Simulation summary

compound, system, functional, remark, result
amorphous InGaZnO4, "O atom (neighbours Ga at 1.93 Å (which has 6 O), Zn at 1.94 Å (5 O), In at 2.07 Å (5 O)), defect-free, quenched sample 5, 1 eV broadening, energy scale calibrated to ZnO's measured peak", r²SCAN with a full core hole, not checked against measurements; a learned potential made the glass, X-ray absorption cross-section σ at O K-edge peak 1 of 3 1.16 Mb; O K-edge absorption cross section at the 2nd of 3 peaks 0.71 Mb; σ_abs at the 3rd of 3 O K-edge peaks 0.39 Mb
"amorphous mixed oxide of indium, gallium and zinc in the atomic proportions 10:1:1", "O atom (neighbours Ga at 1.87 Å (which has 4 O), In at 2.11 Å (4 O), In at 2.15 Å (5 O); 2.5 Å from the defect) at an O vacancy (charge 0; the missing O was bonded to 3 In; nearest metals In at 1.8 Å, In at 2.3 Å, In at 2.3 Å, In at 3.1 Å and In at 3.6 Å), 1 eV broadening, energy scale calibrated to ZnO's measured peak", r²SCAN with half a core hole, not checked against measurements; a learned potential made the glass; it may ionize in a larger cell, X-ray absorption cross-section σ at O K-edge peak 1 of 3 0.88 Mb; O K-edge absorption cross section at the 2nd of 3 peaks 1.09 Mb; σ_abs at the 3rd of 3 O K-edge peaks 0.41 Mb
In-Ga-O in the amorphous phase (In:Ga at. ratio 3:1), "O atom (of a hydroxyl; neighbours In at 2.12 Å (which has 5 O), In at 2.28 Å (6 O), In at 2.30 Å (6 O); H at 0.987 Å; 0.99 Å from the defect) at interstitial H (charge +1; as a hydroxyl; nearest metals In at 2.4 Å, Ga at 2.7 Å, In at 2.7 Å, In at 2.8 Å and In at 2.9 Å), 1 eV broadening, energy scale calibrated to ZnO's measured peak", r²SCAN with a full core hole, not checked against measurements; a learned potential made the glass, σ_peak of the O K-edge absorption (single peak) 1.19 Mb
In-Zn-O in the amorphous phase (In:Zn at. ratio 1:3), "O atom (neighbours Zn at 1.88 Å (which has 4 O), Zn at 1.98 Å (4 O), Zn at 2.05 Å (4 O), In at 2.28 Å (6 O)), defect-free, quenched sample 3, 1 eV broadening, energy scale calibrated to ZnO's measured peak", r²SCAN with a full core hole, not checked against measurements; a learned potential made the glass, X-ray absorption cross-section σ at O K-edge peak 1 of 4 0.83 Mb; O K-edge absorption cross section at the 2nd of 4 peaks 0.88 Mb; σ_abs at the 3rd of 4 O K-edge peaks 0.40 Mb; maximum cross-section of the 4th of 4 peaks in the O K-edge absorption spectrum 0.37 Mb
"amorphous mixed oxide of indium, gallium and zinc in the atomic proportions 5:1:3", "O atom (neighbours Ga at 1.82 Å (which has 4 O), Zn at 1.95 Å (5 O), Zn at 2.00 Å (4 O)), defect-free, quenched sample 4, 1 eV broadening, energy scale calibrated to ZnO's measured peak", r²SCAN with a full core hole, not checked against measurements; a learned potential made the glass, X-ray absorption cross-section σ at O K-edge peak 1 of 3 0.82 Mb; O K-edge absorption cross section at the 2nd of 3 peaks 1.05 Mb; σ_abs at the 3rd of 3 O K-edge peaks 0.45 Mb
"amorphous mixed oxide of indium, gallium and zinc in the atomic proportions 1:1:2", "O atom (neighbours Ga at 1.84 Å (which has 4 O), Zn at 1.91 Å (4 O), In at 2.12 Å (5 O)), defect-free, quenched sample 3, 1 eV broadening, energy scale calibrated to ZnO's measured peak", r²SCAN with a full core hole, not checked against measurements; a learned potential made the glass, X-ray absorption cross-section σ at O K-edge peak 1 of 2 0.83 Mb; O K-edge absorption cross section at the 2nd of 2 peaks 1.10 Mb
"amorphous mixed oxide of indium, gallium and zinc in the atomic proportions 3:1:2", "O atom (neighbours Zn at 1.98 Å (which has 4 O), In at 2.14 Å (6 O), In at 2.23 Å (6 O), In at 2.24 Å (6 O)), defect-free, quenched sample 2, 1 eV broadening, energy scale calibrated to ZnO's measured peak", LAK with a full core hole on r²SCAN geometries, not checked against measurements; a learned potential made the glass, X-ray absorption cross-section σ at O K-edge peak 1 of 4 1.02 Mb; O K-edge absorption cross section at the 2nd of 4 peaks 0.72 Mb; σ_abs at the 3rd of 4 O K-edge peaks 0.62 Mb; maximum cross-section of the 4th of 4 peaks in the O K-edge absorption spectrum 0.36 Mb
amorphous In2O3, "mean spectrum of 8 random O atoms, defect-free, quenched sample 3, 1 eV broadening, energy scale calibrated to ZnO's measured peak", r²SCAN with a full core hole, not checked against measurements; a learned potential made the glass, X-ray absorption cross-section σ at O K-edge peak 1 of 2 1.00 Mb; O K-edge absorption cross section at the 2nd of 2 peaks 0.67 Mb
"amorphous mixed oxide of indium, gallium and zinc in the atomic proportions 2:1:2", "O atom (neighbours In at 2.07 Å (which has 5 O), In at 2.13 Å (5 O), In at 2.15 Å (5 O), Zn at 2.20 Å (4 O)), defect-free, quenched sample 3, 1 eV broadening, energy scale calibrated to ZnO's measured peak", r²SCAN with a full core hole, not checked against measurements; a learned potential made the glass, X-ray absorption cross-section σ at O K-edge peak 1 of 3 1.22 Mb; O K-edge absorption cross section at the 2nd of 3 peaks 0.68 Mb; σ_abs at the 3rd of 3 O K-edge peaks 0.65 Mb
amorphous In-Zn oxide (In:Zn = 1:1), "O atom (neighbours Zn at 2.16 Å (which has 4 O), Zn at 2.27 Å (4 O), In at 2.30 Å (5 O), In at 2.35 Å (6 O), In at 2.40 Å (6 O)), defect-free, quenched sample 4, 1 eV broadening, energy scale calibrated to ZnO's measured peak", r²SCAN with half a core hole, not checked against measurements; a learned potential made the glass, X-ray absorption cross-section σ at O K-edge peak 1 of 2 0.86 Mb; O K-edge absorption cross section at the 2nd of 2 peaks 1.53 Mb
"amorphous mixed oxide of indium, gallium and zinc in the atomic proportions 4:2:3", "O atom (neighbours Ga at 1.83 Å (which has 4 O), Zn at 1.88 Å (4 O), In at 2.02 Å (5 O)), defect-free, quenched sample 2, 1 eV broadening, energy scale calibrated to ZnO's measured peak", r²SCAN with half a core hole, not checked against measurements; a learned potential made the glass, X-ray absorption cross-section σ at O K-edge peak 1 of 4 0.59 Mb; O K-edge absorption cross section at the 2nd of 4 peaks 1.20 Mb; σ_abs at the 3rd of 4 O K-edge peaks 1.09 Mb; maximum cross-section of the 4th of 4 peaks in the O K-edge absorption spectrum 0.54 Mb
"amorphous mixed oxide of indium, gallium and zinc in the atomic proportions 5:1:6", "O atom (of a hydroxyl; neighbours Zn at 2.10 Å (which has 4 O), In at 2.28 Å (5 O), In at 2.36 Å (6 O); H at 0.998 Å; 1.0 Å from the defect) at interstitial H (charge +1; as a hydroxyl; nearest metals Zn at 2.5 Å, In at 2.6 Å, In at 2.7 Å, In at 3.1 Å and Ga at 3.2 Å), 1 eV broadening, energy scale calibrated to ZnO's measured peak", r²SCAN with half a core hole, not checked against measurements; a learned potential made the glass, X-ray absorption cross-section σ at O K-edge peak 1 of 3 0.81 Mb; O K-edge absorption cross section at the 2nd of 3 peaks 1.25 Mb; σ_abs at the 3rd of 3 O K-edge peaks 1.04 Mb